Calculated properties

formula & system & method & remark & result \\
\hline
Pb adatom on free-standing graphene with a tetravacancy (one C and its three nearest neighbours removed) & - & RPBE on r2SCAN+rVV10 geometries & not checked against measurements & through-plane migration barrier across the sheet from the landing site 2.99 eV \\
bare tungsten(110) versus amorphous SiO2, OH coverage 4.1 nm⁻² & initial uptake of trichloro(cyclopentadienyl)hafnium after the inhibitor bis(dimethylamino)dimethylsilane (100 Pa; a full layer wherever it stays), precursor pressure of 10 Pa & transition-state theory on rev-vdW-DF2//r2SCAN+rVV10 (no better than guessing on published processes) & this method missed its lab check on sticking probabilities; first steps on ideal surfaces, not a film's selectivity; one patch of a glass that a learned potential made; the limits are for a further step that takes 1 s or no time; the slab has a lower form; this approach missed its lab check on selectivity; uptake on SiO2 may be too high; uptake on W(110) may be too high & lower bound on the uptake rate on W(110) relative to that on SiO2 at 150 °C, as log10 -6.1; lower bound on the uptake rate on W(110) relative to that on SiO2 at 250 °C, as log10 -4.8; upper limit of the log10 uptake-rate ratio W(110)/SiO2 at 150 °C -4.8; upper limit of the log10 uptake-rate ratio W(110)/SiO2 at 250 °C -3.7 \\
PH3 adsorbed on the clean β-Ga2O3(010) surface & adsorbed without dissociation, 0.73/nm² & ωB97M-V//r2SCAN+rVV10 & not checked against measurements; the surface is metastable, as it has a lower form & Ead (negative values indicate attraction to the surface) -1.17 eV \\
gas-phase reaction Rh(acac)(cod) + H2 → RhH(cod) + Hacac & acac: acetylacetonato, cod: 1,5-cyclooctadiene & ωB97M(2)//PBE0-D3(BJ) & not checked against measurements; the saddle lies below the separated products; oxidative addition wasn't searched & enthalpy of activation, ΔH‡, at T = 298 K for a single step, with separated reactants as the zero of enthalpy 121.4 kJ/mol \\
α-cristobalite SiO2(101) with 4.9 single silanols per nm² & N atom (in C4H14HfN3; bonded to 2 H and Hf; accepting an H bond from O) of the adsorbed product of the step O-Hf(C5H5)(NMe2)2* + NH3 → O-Hf(NH2)(NMe2)2* + CpH (earlier: HfCp(NMe2)3 binds at O-H and loses NMe2 as HNMe2), coverage 0.61 per nm² & HSE06 ΔSCF on r2SCAN+rVV10 geometries & its lab check passed, but had no case like this; the product may have lower forms & N 1s BE (vs. E_vac of the adsorbate-free surface, one-point calibration to experiment) 403.46 eV \\
CHCHCH2O/Co(0001) & - & rev-vdW-DF2 & this method missed its lab check & formation energy referenced to gas-phase CH4, H2O and H2 2.96 eV \\
solid Al(C8H13O3)3 (C8H13O3 has SMILES CC([O-])=CC(=O)OC(C)(C)C) & molecular crystal, sp. gr. P21/c, Z(primitive) = 4 & r2SCAN+rVV10//rev-vdW-DF2 & the same calculation in rev-vdW-DF2 missed its lab check on differences between like compounds; the volume may be wrong, to judge by measurements & E_sub (no ZPE or thermal corrections) 166.7 kJ/mol; enthalpy of sublimation at 298 K, estimated as the static sublimation energy minus 2RT 161.7 kJ/mol \\
aqueous conversion of [Zr(C3H2O4)(OH)3(H2O)]⁻ (distorted octahedral, singlet, ligand bound by 2 carboxyl O) to [Zr(C3H2O4)(OH)3]⁻ (trigonal bipyramidal, singlet, ligand bound by 2 carboxyl O) & balanced by liquid water; ligand, in any protonation state: malonate & ωB97M-V/SMD//B3LYP-D4 with no outer waters & not checked against measurements & ΔG°(25 °C) 16.0 kJ/mol \\
Al(N(CH3)2)(C2H5) adsorbed on Al-terminated Al3Ta(110) & - & optB88-vdW//rev-vdW-DF2 & the same calculation in rev-vdW-DF2 missed its lab check & energy of formation from Al(s), CH4(g), NH3(g) and H2(g) 1.24 eV \\
bimolecular oxidative-addition reaction between W(CO)5(g) and H2O(g) producing WH(OH)(CO)5(g) & - & ωB97X-D3(BJ) & - & Hirshfeld atomic charge on tungsten in reactant 1 0.13 e; second reactant's reacting O–H bond length 0.96 angstrom; Mayer bond order of the reacting O-H bond in the second reactant 1.00; Hirshfeld charge of the oxygen atom in the second reactant -0.33 e \\
Ga in place of one Si atom 4.2 Å below the Ru/Si-terminated CsCl-type RuSi(110) surface & - & RPBE on rescaled rev-vdW-DF2 geometries & the same calculation in rev-vdW-DF2 missed its lab check on pure metals & formation energy of substitutional Ga at the Si site relative to GaH3(g) − 3/2 H2(g) and Si(s) -0.61 eV \\
gaseous SiO2⁻ & doublet, anion of: silicon dioxide & ωB97X-D3(BJ) & - & ω_1 (harmonic, 3 modes in ascending order) 349 cm-1; ω_2 (harmonic, 3 modes in ascending order) 961 cm-1; ω_3 (harmonic, 3 modes in ascending order) 1231 cm-1 \\